First-principles data

DD-PBE0 on HSE06 geometries predicts that a magnesium-for-silicon substitution in 4H-silicon carbide (4H polytype, charge -1, spin 1/2, on the quasi-cubic site of Si, about Cs symmetry, nucleus: Si with 4 C at 1.85 to 1.89 Å, 1.85 Å from the atom with the most spin, mean of 2 alike) has an integrated spin magnetization in the atom's Voronoi volume of 0.004 electrons.

PBEsol on HSE06 geometries predicts that interstitial Si in zinc-blende SiGe (F-43m) (an ordered alloy, charge -1, spin 1/2, about C1 symmetry, nucleus: Si with 4 Si at 2.35 to 2.46 Å and 1 Ge at 2.53 Å, part of the defect, 2.53 Å from the atom with the most spin) (remark: the state is in doubt; probably depends on the cell's size) has an integrated spin magnetization in the atom's Voronoi volume of 0.031 electrons.

r2SCAN on HSE06 geometries gives a pair made of a silicon self-interstitial and substitutional tin in silicon (charge +1, spin 1/2, about Cs symmetry, nucleus: Si with 5 Si at 2.34 to 2.45 Å, 2.44 Å from the atom with the most spin) (remark: this charge is never the stable one) an integrated spin magnetization in the atom's Voronoi volume of 0.047 electrons.

r2SCAN on HSE06 geometries gives a vacancy on the hafnium sublattice in hafnium dioxide (Pca21, orthorhombic) (charge -1, spin 1/2, about C1 symmetry, nucleus: Hf with 7 O at 2.05 to 2.31 Å, 4.16 Å from the atom with the most spin) (remark: the state is in doubt; the electron may be partly the host's own) an integrated spin magnetization in the atom's Voronoi volume of 0.000 electrons.

DD-PBE0 on HSE06 geometries gives a pair made of a vacancy on the silicon sublattice and antisite oxygen on the nitrogen sublattice in sinoite (disilicon dinitride oxide) (charge -2, spin 1/2, about C1 symmetry, nucleus: Si with 1 O at 1.63 Å and 3 N at 1.66 to 1.73 Å, 1.66 Å from the atom with the most spin) an integrated spin magnetization in the atom's Voronoi volume of 0.008 electrons.

HSE06 predicts that a pair made of hydrogen at an interstitial site and an arsenic-for-silicon substitution in α-quartz silicon dioxide (charge -1, spin 1/2, about C1 symmetry, nucleus: Si with 4 O at 1.60 to 1.63 Å, 3.04 Å from the atom with the most spin) (remark: this charge is never the stable one) has an integrated spin magnetization in the atom's Voronoi volume of 0.002 electrons, a PAW-sphere s spin population of the atom of 0.001 electrons and a net p-electron spin within the atom's projector augmented-wave sphere of 0.001 electrons.

r2SCAN on HSE06 geometries predicts that Al on C's site in C (Fd-3m) (charge 0, spin 1/2, about C3v symmetry, nucleus: C with 4 C at 1.53 to 1.54 Å, 3.72 Å from the atom with the most spin, mean of 3 alike) has an integrated spin magnetization in the atom's Voronoi volume of 0.009 electrons.

r2SCAN on HSE06 geometries gives interstitial H next to interstitial H in monoclinic ZrO2 (P21/c) (charge +1, spin 1/2, about C1 symmetry, nucleus: Zr with 7 O at 2.13 to 2.25 Å and 1 H at 2.39 Å, with the most spin) (remark: this charge is never the stable one) an integrated spin magnetization in the atom's Voronoi volume of 0.306 electrons.